DFT results

formula  symmetry  system  functional  remark  result
TaTi5  P-1  -  HSE06 hybrid DFT  -  volume 17.4 Å³/atom
Ag2S2Se2SiZn  Fmm2  -  HSE06 hybrid DFT  -  computed band gap 1.60 eV
Mo2Si  I4/mcm  +5.4% shear strain between [100] and [001]  r2SCAN+rVV10  -  computed band gap 0.00 eV
In2SSnTe4  P1  -  GGA-PBEsol  -  bulk modulus 16 GPa
Cd2InO8Sc3  R-3m  -2.4% biaxial strain in the (0001) plane  r2SCAN+D3(BJ)  -  energy relative to the unstrained cell 13.19 meV/atom; mean in-plane stress, positive in tension -6.840 GPa
Ag2AlZn5  I4/mmm  -  MACE-MPA-0 (machine-learned potential)  -  formation energy -0.01 eV/atom
FeSi-type ruthenium monosilicide  -  -3% uniaxial strain along [001]  GGA-PBEsol  without LO-TO splitting  highest zone-center phonon frequency 456 cm-1
CN5Ta6  R32  -  GGA-PBEsol  -  volume 10.7 Å³/atom